DFT results

RuC in F-43m, no. 216 by DFT-r2SCAN -> ΔH_f 0.37 eV atom⁻¹
CsRbBa3IrTa3O13 in Amm2 by r2SCAN+rVV10 -> ρ 8.13 g/cm^3, E_hull (compound itself excluded from the hull) 2 meV/atom, energy of cohesion 6.44 eV atom⁻¹
Ba6CaNi2W3O18 in P-3m1, no. 164 by DFT-r2SCAN -> Gibbs free energy of OH adsorption 0.47 eV, overpotential for water oxidation to O₂ 0.86 V, reaction Gibbs energy ΔG of the OH-to-O step 2.09 eV, absolute deviation of ΔG_O − ΔG_OH from 1.6 eV 0.49 eV
Na2Pd5AlI2Cl2 in I4/mmm, face: (0 0 1) by a learned potential, on slabs that it relaxed and DFT didn't -> area-weighted surface energy of the Wulff shape (MLIP-relaxed slabs, no DFT relaxation) 0.20 J/m², percentage area of the dominant form in the equilibrium habit, from slabs optimised with a machine-learned interatomic potential and not DFT 81 %, Wulff shape flatness (MLIP-relaxed slabs, no DFT relaxation) 7.76, elongation of the equilibrium crystal shape from slabs relaxed with a machine-learned potential rather than DFT 1, Wulff shape sphericity (MLIP-relaxed slabs, no DFT relaxation) 0.50, Wulff area fraction of {001} from slabs relaxed with a machine-learned potential and not with DFT 81 %
La3Ru4Ge4 in I4/mmm, no. 139 by DFT-r2SCAN -> ρ 8.13 g/cm^3, E_hull (compound itself excluded from the hull) 4 meV/atom, energy of cohesion 5.51 eV atom⁻¹, Fermi-level density of states 0.70 per eV per atom
CdZn3O4 in Cmcm, no. 63, (110) facet by DFT-r2SCAN -> surface energy σ 0.70 J/m²
CsIr8Zn2Al4As2 in P4/mmm by DFT-r2SCAN -> magnetic moment 0.00 μB per atom
Ti2Ni7 in P-31m by DFT-r2SCAN -> magnetic moment 0.06 μB per atom